Calculated properties

1. (11-20)-oriented R8 Si surface, 11.8 Å film with H-terminated surfaces: GGA-PBE CBM depth below vacuum 3.9 eV
2. 15R-ZnS [R3m]: PBE0 computed widest DOS gap near the Fermi level EF 4.092 eV, computed HOMO-LUMO energy gap ΔEHL 4.092 eV [lab value: ZnS (phase not stated): band gap 3.54 eV (300 K, direct)]
3. Cu [Fm-3m], (001) surface, 3.6 Å film: revPBE work function Φ 4.6 eV [lab value: work function 4.6 eV (single crystal, (001) face)]
4. NiSi [Pmmn]: r2SCAN+SOC density of states N(E) averaged over approximately EF ± 0.4 eV 0.260 states/eV per atom
5. HfTi3O8 [Cm], Nb substituting for Ti (site 1 of 3), 16.7% Nb: GGA-PBE lattice parameter a 10.68 Å, b-axis length 3.906 Å, unit-cell parameter c 7.758 Å, average distance from the dopant site to its 6 nearest neighbors 1.998 Å, relative change in volume per atom 1.744 %
6. ordered Sn₀.₅Ge₀.₅Se₂ [C2/m], two-dimensional structure, 1-layer: LDA ionization potential 5.9 eV
7. rutile ZnF2 [P42/mnm]: PBE0@PBE computed Eg^dir 6.986 eV [lab value: band gap 7.0 eV]
8. Ga8Se5S3 [P1], Br substituting for S (site 2 of 3), 1 in 6: MS2 (remark: doubtful: the moment doesn't fit the electron count, so bands are partly filled on this k-mesh) total magnetic moment per cell 0.778 μ_B, maximum spin magnetic moment on a single atom 0.048 μ_B
9. KF [Fm-3m], (001) surface, 5.3 Å film: SCAN ionization potential 6.3 eV [lab value: KF (Fm-3m): ionisation energy 10.44 eV (photoelectric threshold)]
10. (100)-oriented ordered CdSe₀.₅Te₀.₅ surface [Pmn2₁], 8.9 Å thick: PBEsol+D3(BJ) ionization potential 5.7 eV
11. Sn4SeS3 [Pm-3m]: SevenNet-0 (machine-learned potential) cell volume per atom 26 A^3/atom
12. NiAs-type NiTe [P6₃/mmc], point defect Te(Ni)⁰, 32-atom supercell at +0.5% equibiaxial strain parallel to (0001), Te-rich growth conditions: GGA-PBE (remark: doubtful: it includes the strain energy of another functional's geometry) formation energy E_f 4.2 eV
13. Pt₄Tl₂Bi₃I₃ [Cm]: PET-MAD-S 1.6+D3(BJ) (machine-learned potential) E_f -0.3 eV/atom
14. antifluorite Mg2Ge [Fm-3m], (111) surface, 3.7 Å film: r²SCAN ionization potential 3.6 eV
15. cuprostibite (Cu₂Sb), point defect Ag(Cu) (12-fold site), biaxial ε∥ = -1.5% on (001), doping level 1/16: GGA-PBE density of states N(E) averaged over approximately EF ± 0.4 eV 0.307 states/eV per atom
16. MgSn₄GeO₆ [Pmm2]: rVV10 E_f -1.6 eV/atom